Computed values

Er2AlGe2 (space group Immm) by DFT-r2SCAN -> density ρ 8.16 g/cm3, formation energy with respect to competing phases 9 meV/atom, electronic density of states at the Fermi level N(EF) 0.48 per eV per atom
Heusler ScPd2In (space group Fm-3m) by DFT-PBE -> density ρ 8.66 g/cm3, cohesive energy Ec 4.29 eV/atom, electronic density of states at the Fermi level N(EF) 0.52 per eV per atom
LiCu3ZrSe4 (space group P-43m, No. 215) by r²SCAN+rVV10 -> density ρ 5.21 g/cm3, formation energy with respect to competing phases 50 meV/atom, cohesive energy Ec 4.23 eV/atom
CrB-type HfAl (space group Cmcm, No. 63) by DFT-r2SCAN -> density ρ 9.09 g/cm3, formation energy with respect to competing phases 20 meV/atom, cohesive energy Ec 5.43 eV/atom, electronic density of states at the Fermi level N(EF) 0.51 per eV per atom; vs experiment: density = 9.042 g/cm³ (X-ray)
K2CS3 (space group C2/c, No. 15) by DFT-r2SCAN -> density ρ 1.59 g/cm3, cohesive energy Ec 3.67 eV/atom
Li2MnFeO4 (space group I-4m2) by DFT-r2SCAN -> density ρ 4.46 g/cm3, cohesive energy Ec 4.85 eV/atom, electronic density of states at the Fermi level N(EF) 0.12 per eV per atom
CrNbO4 (space group Cmmm) by DFT-r2SCAN -> density ρ 5.34 g/cm3, formation energy with respect to competing phases 30 meV/atom, cohesive energy Ec 6.23 eV/atom
SnBi2 (space group R-3m, No. 166) by DFT-r2SCAN -> density ρ 7.82 g/cm3, cohesive energy Ec 2.56 eV/atom, electronic density of states at the Fermi level N(EF) 0.142 per eV per atom
MnFeTe2 (space group Pccm, No. 49) by r²SCAN+rVV10 -> density ρ 5.60 g/cm3, cohesive energy Ec 3.64 eV/atom
Ba2Nb3O9 (space group P-3m1, No. 164) by DFT-r2SCAN -> density ρ 5.89 g/cm3, formation energy with respect to competing phases 20 meV/atom, cohesive energy Ec 6.60 eV/atom, electronic density of states at the Fermi level N(EF) 0.18 per eV per atom
Na5Co2F12 (space group P1, No. 1) by r²SCAN+U -> density ρ 3.18 g/cm3, formation energy with respect to competing phases 15 meV/atom
NH4PCl4 (space group C2/m) by r²SCAN+D4 -> density ρ 1.56 g/cm3, formation energy with respect to competing phases 26 meV/atom
RbCr2O4 (space group P21/m, No. 11) by r²SCAN+U -> density ρ 4.30 g/cm3, formation energy with respect to competing phases 51 meV/atom, electronic density of states at the Fermi level N(EF) 0.46 per eV per atom
CaFe11O16 (space group P1) by r²SCAN+U -> density ρ 4.82 g/cm3, formation energy with respect to competing phases 34 meV/atom
MgAl2S4 (magnesium thioaluminate) (space group Imma, No. 74) by DFT-r2SCAN -> density ρ 2.63 g/cm3, formation energy with respect to competing phases 45 meV/atom, cohesive energy Ec 4.31 eV/atom
(SOCl2)(Cl2) (space group Cm, No. 8) by r²SCAN+D4 -> density ρ 1.84 g/cm3, formation energy with respect to competing phases 34 meV/atom
Lu2HfO5 (space group Cc, No. 9) by DFT-r2SCAN -> density ρ 9.25 g/cm3, formation energy with respect to competing phases 66 meV/atom, cohesive energy Ec 7.44 eV/atom
ThOF2 (thorium oxyfluoride) (space group P63/mmc, No. 194) by r²SCAN+rVV10 -> density ρ 9.22 g/cm3, formation energy with respect to competing phases -30 meV/atom, cohesive energy Ec 7.17 eV/atom; vs experiment: ThOF2 (phase not stated): density = 9.1 g/cm³
AgSbI4 (space group P2/m, No. 10) by r²SCAN+rVV10 -> density ρ 5.55 g/cm3, formation energy with respect to competing phases 30 meV/atom, cohesive energy Ec 2.27 eV/atom
TlVMo3S8 (space group P-6m2, No. 187) by r²SCAN+rVV10 -> density ρ 4.68 g/cm3, formation energy with respect to competing phases 18 meV/atom, cohesive energy Ec 4.80 eV/atom
CuScW2O8 (space group C2/m) by DFT-r2SCAN -> density ρ 3.41 g/cm3, formation energy with respect to competing phases 64 meV/atom, cohesive energy Ec 6.23 eV/atom
BaCdSb (space group Cmc21) by DFT-r2SCAN -> density ρ 5.99 g/cm3, formation energy with respect to competing phases 23 meV/atom, cohesive energy Ec 2.77 eV/atom
YIr3Si2 (space group Imma, No. 74) by DFT-r2SCAN -> density ρ 12.51 g/cm3, cohesive energy Ec 6.85 eV/atom, electronic density of states at the Fermi level N(EF) 0.23 per eV per atom
NiMnCr2O6 (space group R3) by DFT-PBE -> density ρ 5.38 g/cm3, formation energy with respect to competing phases 17 meV/atom, cohesive energy Ec 5.21 eV/atom